Calculated properties

A (110) slab of tetragonal Ag₄Pd₅Pt [P4/mmm] (d_slab = 7.9 Å) was studied in DFT (PBEsol), where its near-Fermi-level density of states (DOS, window half-width ≈ 0.2 eV) equals 0.815 states/eV per atom.

Within hybrid DFT (HSE06), cubic Ni₄PtZr [F4̄3m] is found to have a calculated band gap Eg of 0.00 eV.

A (112̄0) slab of hexagonal Ir₂Mg₄GeSi [P6̄m2] (d_slab = 10.5 Å) was studied in hybrid DFT (HSE06) (remark: doubtful: it includes the strain energy of another functional's geometry), where its surface energy equals 1.42 J/m².

monoclinic Tl₃Cs₂IBr₄ [Cm] was studied in optB88-vdW (remark: doubtful: it includes the strain energy of another functional's geometry), where its E_f equals -1.54 eV atom⁻¹.

Within rMS-RPBEl, the neutral Zn_Zr defect (8-fold site) in hexagonal ZnZr₅Sb₃ [P6₃/mcm] (36-atom cell, μi = μi(pure element)) (remark: doubtful: it includes the strain energy of another functional's geometry) is found to have a formation energy of 1.96 eV.

A (010) slab of orthorhombic InBi₂SbTe₆ [Imm2] (d_slab = 9.5 Å) was studied in hybrid DFT (HSE06) (remark: doubtful: it includes the strain energy of another functional's geometry), where its surface energy equals 0.16 J/m².

Within hybrid DFT (HSE06), a (001) slab of monoclinic SnLa₂SrO₆ [P2₁/c] (d_slab = 9.0 Å) is found to have a calculated smallest valence-to-conduction band gap at the same k-point of 3.474 eV.

Within DFT (r2SCAN), the neutral V_Se defect (site 2 of 3) in orthorhombic Hg₃Se₂Te [Pmm2] (24 atoms per supercell) is found to have an average outward relaxation of the first-neighbor shell around the defect of -0.102 Å and a maximum host-atom displacement of 2.182 Å.

A thin film exposing the (111) face of GaTi₃ (~9 Å thick, outermost Ga replaced by Au) was studied in vdW-DF-cx, where its work function Φ equals 3.93 eV.

Within DFT (r2SCAN), the (110) surface of CaHe2ZrF6 [Fm-3m] (12.1 Å film) is found to have an electron affinity (EA) of 2.78 eV.

Within DFT (LDA), a neutral Si vacancy (next to 3 Ge and 1 Si) in Ge3Si5 [I-42m] (64-atom cell, Ge-rich) (remark: doubtful: it includes the strain energy of another functional's geometry) is found to have a formation energy of 3.33 eV.

The Nb_Zr defect (site 1 of 2) in orthorhombic NiZrSi [Imm2] (1 in every 8 substituted) was studied in DFT (r2SCAN), where its energy of substitution equals 0.68 eV.